(0 0 1) monoclinic Cs₂BeGeTe₄ surface (space group C2/c) / r2SCAN+rVV10 / ionization potential (IP) 3.89 eV
Li2Ge2O5 (space group Imm2), (010) surface / DFT-r2SCAN / ionization potential (IP) 5.96 eV
(1 1 0) Mg₃Al₂Si₃O₁₂ garnet surface / DFT-r2SCAN / ionization potential (IP) 6.66 eV
monoclinic Ti₂O₃(TeO₃) (space group P2₁/c), (0 0 1) surface plane / r2SCAN+rVV10 / ionization potential (IP) 5.27 eV